formula	symmetry	system	method	remark	result
BiInRh	No. 216	Cu-for-Rh substitution, site fraction 1/8	LDA	doubtful: it includes the strain energy of another functional's geometry	substitution energy E_sub 0.85 eV
Al4Cu2Ti3(001)	No. 12	13.5 Å thin film	r²SCAN	-	work function 4.22 eV